DFT results

## clean W(110) surface, reaction C2H5O* → C2H5* + O* at a full inhibitor layer of ethanol (bound by EtOH → C2H5O* + ½ H2; 6.7 per nm²), 1.48 nm² cell
transition-state theory on rev-vdW-DF2//r²SCAN+rVV10 results
remark: r2SCAN+rVV10 missed its lab check on layers' densities and losses; a lower path may exist
Arrhenius activation energy in the forward direction at 250 °C: 0.75 eV
log10 of the forward rate coefficient in s⁻¹ at 250 °C: 6.1